## rutile TiO2 with 2 Al for Ti and 1 O vacancy in 8 formula units, lowest arrangement found, (110) film at +2% biaxial strain, space group Cm
DD-PBE0 on r²SCAN+rVV10 geometries results
remark: not checked against measurements
computed electronic band gap: 3.81 eV

## AcBbA BcCaB-stacked α-In₂Se₃ bilayer with the fourfold-coordinated sides facing inward, ε_biaxial = +4%, registry given bottom first, anions in caps
rev-vdW-DF2 results
remark: not checked against measurements
computed electronic band gap: 0.36 eV

## perovskite CaTiO3 with 2 Y for Ti and 1 O vacancy in 8 formula units, lowest arrangement found, stress-free, space group P1
DD-PBE0 on r²SCAN+rVV10 geometries results
remark: not checked against measurements
computed electronic band gap: 5.13 eV

## wurtzite GaN doped with 50% Sc on the cation sites, with the dopants aligned in continuous columns along the c axis, no external stress, supercell composition Ga₂₄Sc₂₄N₄₈
HSE06 on r²SCAN+rVV10 geometries results
remark: this method missed its lab check
computed electronic band gap (counting any defect levels): 3.98 eV

## van der Waals heterostructure of monolayer ZrSe₂ on polar monolayer Ga₂Se₃ (α-In₂Se₃ structure), 1×1-on-1×1 interface, polar layer strained to the common lattice, its dipole oriented away from the ZrSe₂ adjoining its hexacoordinate side
HSE06 on r²SCAN+rVV10 geometries results
remark: not checked against measurements
computed electronic band gap: 1.16 eV

## Y-substituted Al₀.₇₅Sc₀.₂₅N in the zinc blende structure, with an Y cation site fraction of 12.5%, 0 GPa, Al₃₀Sc₁₂Y₆N₄₈ quasirandom supercell, single configuration
HSE06 on r²SCAN+rVV10 geometries results
remark: this method missed its lab check
computed electronic band gap (counting any defect levels): 3.72 eV

## α-molybdenum(II) chloride
r²SCAN+rVV10//rev-vdW-DF2 results
remark: on a k-mesh that can miss the band edges
computed electronic band gap: 2.82 eV

## lithium- and niobium-codoped wurtzite GaN, with 12.5% and 12.5% of cation sites occupied, respectively, zero stress, one Ga₃₆Li₆Nb₆N₄₈ SQS supercell, best unconstrained minimum-energy path found for switching 48 f.u.
HSE06 on r²SCAN+rVV10 geometries results
remark: the saddle is unconfirmed
computed electronic band gap (at the transition state): 1.06 eV

## antipolar o-Hf₀.₅Zr₀.₅O₂ (Pbca) with 6.25% Dy cation substitution compensated by 1.56% vacancies on the O sublattice, 0 GPa, Hf₁₅Zr₁₅Dy₂O₆₃ quasirandom supercell, single configuration
HSE06 on r²SCAN+rVV10 geometries results
remark: not checked against measurements; 4f levels left out
computed electronic band gap (counting any defect levels): 5.02 eV

## polar orthorhombic HfO₂ (space group 29) with cation-site In at 18.8% and compensating O vacancies on 4.69% of the O sublattice, 0 GPa, Hf₂₆In₆O₆₁ quasirandom supercell, single configuration
DFT (r2SCAN) results
remark: not checked against measurements
computed electronic band gap (counting any defect levels): 3.44 eV

## magnesium- and tantalum-codoped wurtzite AlN, with 16.7% and 8.33% of cation sites occupied, respectively, 0 GPa, Al₃₆Mg₈Ta₄N₄₈ quasirandom supercell, single configuration
HSE06 on r²SCAN+rVV10 geometries results
remark: this method missed its lab check
computed electronic band gap (counting any defect levels): 3.17 eV

## planar-constrained hexagonal h-GaN with 4.17% of the cations replaced by Y, 0 GPa, Ga₄₆Y₂N₄₈ quasirandom supercell, single configuration
r²SCAN+rVV10 results
remark: the same calculation in HSE06 missed its lab check
computed electronic band gap (counting any defect levels): 1.83 eV

## wurtzite GaN with Gd on 41.7% of the cation sites, stress-free, one quasi-random Ga28Gd20N48 cell
hybrid DFT (HSE06) results
remark: this method missed its lab check; 4f levels left out
computed electronic band gap (counting any defect levels): 2.68 eV

## wurtzite Al₀.₆₇Sc₀.₃₃N doped with 16.7% Ga on the cation sites, (0001) film, biaxial strain ε = 0%, one quasi-random cation arrangement in an Al₂₄Sc₁₆Ga₈N₄₈ cell
HSE06 on r²SCAN+rVV10 geometries results
remark: this method missed its lab check
computed electronic band gap (counting any defect levels): 4.58 eV

## R-stacked bilayer of trigonal prismatic MoSe₂ with the top-layer anions directly above the bottom-layer metal atoms, ε_biaxial = -2%, registry given bottom first, anions in caps
HSE06 on r²SCAN+rVV10 geometries results
remark: not checked against measurements
computed electronic band gap: 1.83 eV

## antipolar orthorhombic (Pbca) HfO2 with La on 18.8% of the cation sites and compensating vacancies on 4.69% of the O sites, stress-free, one quasi-random Hf26La6O61 cell
DFT (r2SCAN) results
remark: not checked against measurements; the antipolar phase is strongly distorted
computed electronic band gap (counting any defect levels): 4.10 eV